Simulation summary

| formula | system | functional | remark | interatomic distance d(Fe-S) [Å] |
|---|---|---|---|---|
| gaseous FeS⁻ | sextet, anion of: iron monosulfide | ωB97X-D3(BJ) | a ground state's spin is unsure | 2.108 |